{"compound": "CaBe2As2", "space_group": "P-3m1", "system": "temperature: 300, mass of: Ca, mass: 87.6", "method": "Boltzmann equation in r2SCAN, with Ca's mass set to 87.6", "mean lattice thermal conductivity at 300 K by the Boltzmann equation in r2SCAN, with one element's mass changed [W/(m K)]": 18.99, "lattice thermal conductivity in its best direction at 300 K by the Boltzmann equation in r2SCAN, with one element's mass changed [W/(m K)]": 21.64, "lattice thermal conductivity in its worst direction at 300 K by the Boltzmann equation in r2SCAN, with one element's mass changed [W/(m K)]": 13.69, "ratio of the best direction's lattice thermal conductivity to the worst's at 300 K by the Boltzmann equation in r2SCAN, with one element's mass changed": 1.58, "mean lattice thermal conductivity with one isotope of each element at 300 K by the Boltzmann equation in r2SCAN, with one element's mass changed [W/(m K)]": 20.01, "mean width of the phonons, as a share of their frequency, at 300 K by the Boltzmann equation in r2SCAN, with one element's mass changed [%]": 0.66}
{"compound": "BaSb2O(BO3)2", "space_group": "Cmcm", "method": "hybrid DFT (HSE06)", "calculated least direct gap [eV]": 4.71}
{"compound": "LiTiO2", "space_group": "I41/amd", "method": "DFT (r2SCAN)", "bulk modulus [GPa]": 174}
{"compound": "BaCaSn", "space_group": "Pnma", "system": "(001)-oriented surface", "method": "r2SCAN+rVV10", "surface energy [J/m²]": 0.7}